Task: estimate the HISS result for AlPtNi₁₂Cu₂ [I4/mmm].
Answer: computed electronic band gap 0.00 eV

Q: What does DFT (r2SCAN) give for RbK₂Bi [P6̄m2]?
A: The lattice constant a is 6.231 Å and the lattice constant c is 11.25 Å.